Q: What does r2SCAN+rVV10 give for C6H15ClN2O (space group #4)?
A: The electron effective mass along the a axis is 5.8 m0 and the electron effective mass along [010] is 10 m0.